With r2SCAN, we obtain for Mg8N4HF3 (space group R-3m) a formation energy of -1.6 eV per atom.
Calculations on a Te_Se^× center (site 1 of 2) in MoSeTe (space group P-3m1, #164) (36-atom cell, from the pure elements) with r²SCAN+rVV10 yield a ΔEf of 0.6 eV.
Calculations on an Al_Zn center in Ti2RuZn (space group P4/mmm, #123) (1 in 8) with OFR2 (remark: doubtful: it includes the strain energy of another functional's geometry) yield an energy of substitution of -0.3 eV.
With r²SCAN+SOC, we obtain for the (100) surface plane of Y2Sb (space group P4/nmm, #129) (4.4 Å film) a work function Φ of 3.3 eV.